compound & symmetry & case & method & remark & result \\
\hline
Ru2Ni & P-3m1 & +2.4% biaxial strain in the (0001) plane, other dimensions held & GGA-PBEsol & - & mean density of states in a window of roughly ±0.2 eV centred on EF 1.455 states/eV per atom; mean magnitude of the group velocity on the Fermi surface 3.488 10⁵ m/s; directionally averaged bare plasma frequency 7.095 eV; in-plane Drude plasma frequency 7.711 eV; bare c-axis plasma frequency ωp,c 5.666 eV; bulk resistivity × MFP, directional mean 4.513 10⁻¹⁶ Ω m² \\
Sn2Cu & Fm-3m & with the lattice vectors of IrSn2 & HSE & doubtful & mean density of states in a window of roughly ±0.2 eV centred on EF 0.426 states/eV per atom; mean magnitude of the group velocity on the Fermi surface 11.97 10⁵ m/s \\
ScSe & P63/mmc & on the lattice of ScTe & r2SCAN+rVV10 & - & mean density of states in a window of roughly ±0.2 eV centred on EF 0.820 states/eV per atom; mean magnitude of the group velocity on the Fermi surface 2.980 10⁵ m/s \\
Mn3FeAl4 & P4/mmm & - & PBEsol+SOC & - & mean density of states in a window of roughly ±0.2 eV centred on EF 0.745 states/eV per atom; largest single-site spin moment (m_max) 2.016 μ_B; max. abs. orbital moment on a single atom 0.049 μ_B \\